First-principles data

## (1̄11)-oriented monoclinic HfO₂ after surface hydroxylation (2.3 × 10¹⁴ terminal and 2.3 × 10¹⁴ bridging OH groups/cm²), surface O atom (bonded to 3 Hf, and to Ni of the adsorbate; 1.2 Å below the adsorbate-free surface's top heavy atom) beside the adsorbed product of the step Ni(CO)4 → Ni(CO)3* + CO, surface coverage 0.76 nm⁻²
r2SCAN ΔSCF on r2SCAN+rVV10 geometries results
remark: its lab check passed, but had no case like this; the product may have lower forms
BE(O 1s) relative to E_vac of the surface prior to adsorption (single-line experimental calibration): 535.57 eV
O 1s chemical shift referenced to the substrate's own O 1s line: 0.37 eV
initial-state contribution to the O 1s core-level shift relative to the substrate peak: 0.42 eV
final-state term of ΔEB(O 1s) relative to the substrate peak: -0.05 eV

## clean (11̄02) face of Al₂O₃ in the alpha phase, surface O atom (bonded to H and 3 Al; donating an H bond to S; 0.1 Å above the adsorbate-free surface's top heavy atom) beside reacted H2S (split into SH (on Al) and H (on O)), surface coverage 0.82 nm⁻²
HSE06 ΔSCF on r2SCAN+rVV10 geometries results
remark: its lab check passed, but had no case like this; other products may be lower
BE(O 1s) relative to E_vac of the surface prior to adsorption (single-line experimental calibration): 537.41 eV
O 1s chemical shift referenced to the substrate's own O 1s line: 1.50 eV